Computed values

At the r2SCAN meta-GGA level, Ti2AgCu [P4mm] (+1.12% shear strain between [001] and [100]) shows a computed band gap of 0.00 eV.
According to GW (G0W0 from PBE), rutile TiO2 [No. 136] (+4.5% strain applied along the [110] axis) has a computed band gap of 3.26 eV. In experiments on unstrained TiO2 (rutile, P42/mnm), the band gap is 3.02 eV.
According to HSE06@PBE, Hf2ZrSiO8 [No. 8] (at 2.5 GPa) has a computed band gap of 5.44 eV.
According to HSE03, LuTlSe2 [R-3m] has a computed band gap of 1.25 eV.
According to rSCAN, a freestanding sheet of GeInSbSe4 has a computed band gap of 0.43 eV.
According to r2SCAN meta-GGA, HfZrMo2N4 [No. 25] (under biaxial strain of -2% in the (001) plane) has a computed band gap of 0.00 eV.
At the HSEsol level, ordered ZnS0.25Se0.75 [No. 160] shows a computed band gap of 2.41 eV.
At the DFT (PBE) level, ZrMoWTiO8 [No. 6] shows a computed band gap of 0.00 eV.
According to RPBE, Ba2HfZrS6 [No. 164] (remark: doubtful: the gap is so narrow that the bands may be crossed or inverted) has a computed band gap of 0.12 eV.
According to DFT (PBE), AuCu9Sn2 [P3m1] has a computed band gap of 0.00 eV.
At the DFT-LDA level, ordered Sc0.75Al0.25N [No. 6] (+3% strain applied along the [100] axis) shows a computed band gap of 1.36 eV.
According to revTPSS, LiAgB2 [P-6m2] (at 6 GPa) has a computed band gap of 0.00 eV.
According to B3PW91, Cu3TeS3Cl [No. 160] (under biaxial strain of +2% in the (0001) plane) has a computed band gap of 1.63 eV.
At the PBE+D3(BJ) level, Sr2Bi [I4/mmm] shows a computed band gap of 0.00 eV.
According to DFT-LDA, AgSnAs [No. 131] has a computed band gap of 0.00 eV.
According to optB86b-vdW, a sheet of Sn2ZrPtS4Se4 has a computed band gap of 0.64 eV.